Simulation summary

We ran Meep, on r2SCAN+rVV10 on Hf2CSb (P63/mmc) and found that its image contrast of the mask's dense lines is 95.0 % and its reticle-induced offset in best focus between two pitches is 6.4 nm.
We ran Meep, on r2SCAN on intermetallic Pr4IrAl (F-43m) and found that its image contrast of the mask's dense lines is 92.9 % and its reticle-induced offset in best focus between two pitches is 15.1 nm.
We ran Meep, on r2SCAN on GeIrO4 (Cmmm) and found that its image contrast of the mask's dense lines is 99.9 % and its reticle-induced offset in best focus between two pitches is 13.2 nm.
We ran Meep, on r2SCAN on intermetallic Fe2CoAl (F-43m) and found that its image contrast of the mask's dense lines is 96.9 % and its reticle-induced offset in best focus between two pitches is 6.5 nm.